[r2SCAN meta-GGA] AlTiN2 (P4/mmm): E_surf for the lowest-energy termination of the most easily formed face in the N-rich limit = 1.22 J m⁻², N-rich-limit work function ϕ of the energetically favoured termination of the easiest-to-form face = 3.64 eV
[DFT (PBEsol)] Au2Ta4N3 (P63/mmc), rich: N: E_surf for the lowest-energy termination of the most easily formed face in the N-rich limit = 0.90 J m⁻², N-rich-limit work function ϕ of the energetically favoured termination of the easiest-to-form face = 4.88 eV
[r2SCAN meta-GGA] Zr8B5AsN4 (P63/mmc), rich: N: E_surf for the lowest-energy termination of the most easily formed face in the N-rich limit = 1.82 J m⁻², N-rich-limit work function ϕ of the energetically favoured termination of the easiest-to-form face = 5.65 eV